Calculated properties

Within LDA, rhombohedral Au3C (space group No. 166) (remark: doubtful: it includes the strain energy of another functional's geometry) is found to have a heat of formation of 0.92 eV atom⁻¹.

TiPtS2Se2 (space group P3m1) (-2% uniaxial strain along [1-100]) was studied in r2SCAN+D3(BJ), where its strain energy equals 3.353 meV atom⁻¹ and its σ_uniaxial (tensile > 0) equals -2.534 GPa.

trigonal Ba2H2S (space group No. 164) was studied in r2SCAN, where its lowest zone-centre optic mode frequency (negative when imaginary) equals 71.34 cm^-1, its direction-averaged optical dielectric constant equals 3.871, its directionally averaged long-wavelength refractive index equals 1.968 and its n_e − n_o equals 0.006.

Within PBEsol, CaF2-type CrO2 is found to have a maximum atom-resolved spin moment of 2.147 Bohr magnetons.

tetragonal Be2SSe (space group No. 122) was studied in r2SCAN, where its Debye temperature (elastic) equals 563.0 K.

Within PBEsol, VS (space group Pnma) (+1% biaxial strain in the (001) plane) is found to have a maximum first-shell S–neighbour separation r_max of 2.466 Å and an out-of-plane strain normal to (001) of -0.888 %.

Within LDA, rhombohedral SiSn9 (space group No. 160) (biaxially strained by +3% in the (0001) plane) is found to have an electronic DOS in a window of about ±0.2 eV centered on the Fermi energy of 0.099 states/eV per atom, a strain energy of 16.95 meV atom⁻¹ and a mean in-plane stress σ_∥ (positive = tensile) of 2.601 GPa.

alpha-GeTe (space group No. 160) (+3.6% [11-20]/[1-100] shear strain) was studied in AM05, where its strain energy equals 4.431 meV atom⁻¹ and its shearing stress equals 1.479 GPa.

Within HSE06, monoclinic Si2TaZr (space group No. 11) is found to have a theoretical band gap of 0.00 eV.

cubic HfMoTaW (space group No. 216) was studied in PBEsol, where its elastic stiffness coefficient c44 equals 60.57 GPa, its intraband plasma frequency ω_p (isotropic average) equals 8.264 eV, its mean ρ_0 × λ over crystal directions equals 4.944 10⁻¹⁶ Ω m², its Poisson's ratio (Voigt–Reuss–Hill average) equals 0.364, its isotropic aggregate V_P equals 4.397 km/s and its polycrystalline transverse sound velocity equals 2.034 km/s.

Within PBEsol, tetragonal AlCaZn (space group No. 129) is found to have a ρ(300 K) of 22.6 uOhm cm.

tetragonal AlSb (space group No. 136) (uniaxial strain ∥ [110]: -0.5%) was studied in r2SCAN, where its mean ε_trans equals 0.153 %.

orthorhombic Al5GaSb6 (space group No. 25) was studied in r2SCAN, where its Voigt–Reuss–Hill shear modulus equals 32.78 GPa, its Hill-averaged Young's modulus equals 82.19 GPa, its Poisson's ratio (Voigt–Reuss–Hill average) equals 0.254, its empirical Vickers hardness estimate equals 4.950 GPa and its isotropic aggregate V_P equals 4.753 km/s.

Within MS-B86bl, cubic Ni3RuSi8 (space group No. 221) (biaxially strained by +1.6% in the (001) plane) is found to have a theoretical band gap of 0.00 eV.

rhombohedral Mg4O5Zn (space group No. 166) was studied in SCAN, where its electron effective mass equals 0.41 mₑ.

orthorhombic Al2Bi3In (space group No. 44) (lattice fixed to that of InAl2Sb3) was studied in r2SCAN, where its ⟨d_NN⟩ equals 2.697 Å and its average distance from the Bi site to its 4 nearest neighbors equals 2.729 Å.